## Pd4S0.25Se0.75 [P-421c], random alloy
r²SCAN results
ΔH_mix: 1.8 meV atom⁻¹
regular-solution coefficient of the mixing energy: 0.048 eV per shared site
calculated density: 10.5 g/cc
departure of the cell volume from Vegard's law (positive if larger): 0.0 %

## Cu₂Zn₀.₂₅Fe₀.₇₅SnS₄ [I4̄2m, No. 121], disordered solid solution
r²SCAN results
ΔH_mix: -0.3 meV atom⁻¹
regular-solution coefficient of the mixing energy: -0.014 eV per shared site
net spin magnetization: 0.00 μB/atom
calculated density: 4.55 g/cc
departure of the cell volume from Vegard's law (positive if larger): -0.1 %